* monoclinic HfO2(001) surface, aminated to give 3.8 bridging NH2 and 3.8 bridging OH per nm², onto which 1.9 HCl per nm² have been adsorbed, 1.05 nm² surface cell: HSE06//r2SCAN+rVV10 (remark: a rebuilt layer, which a real surface needn't reach; the starting surface has a lower form) shift of the vacuum level from the unmodified surface (against the potential deep in the slab) -0.62 eV
* H-terminated Si(100)-(2×1), one H per dimer atom, with 0.8 HF per nm² adsorbed, 1.18 nm² surface cell: HSE06//r2SCAN+rVV10 (remark: a rebuilt layer, which a real surface needn't reach; r2SCAN+rVV10 missed its lab check on level shifts) shift of the vacuum level from the unmodified surface (against the potential deep in the slab) 0.17 eV